| formula | system | method | remark | activation free energy at 25 °C (largest rise from the reactants or any earlier minimum) [kJ/mol] | per-bond log10 TST rate (rate in s⁻¹) for 1 M etchant at T = 25 °C |
|---|---|---|---|---|---|
| aqueous cleavage of the Si-B bond of SiH2(OH)-BH3⁻ (a cluster model of boron-doped silicon) by water (helped by NH3) | 3 further explicit waters, etchant at 1 mol/L, direct path with no adduct | ωB97M-V/C-PCM//B3LYP-D4 | this method missed its lab check | 146.9 | -12.9 |